Computed values

[r²SCAN+D3(BJ)] Hf3S3Se2Te in Cm: average of the 6 shortest interatomic distances from the Hf site = 2.654 Å
[r²SCAN+rVV10] ordered HfS0.4Se1.6 in C2/m: average of the 6 shortest interatomic distances from the Hf site = 2.640 Å